DFT results

Calculations on P trapped at a vacancy in Ir (Fm-3m) (vacancies in equilibrium, under 1 bar each of PH3 and H2, if no compound forms) with RPBE on rescaled r²SCAN geometries (remark: not checked against measurements) yield a base-10 logarithm of the solid solubility of phosphorus at 100 °C in atoms per matrix atom of -13.9, a base-10 logarithm of the solid solubility of phosphorus at 400 °C in atoms per matrix atom of -6.6 and a base-10 logarithm of the solid solubility of phosphorus at 800 °C in atoms per matrix atom of -3.1.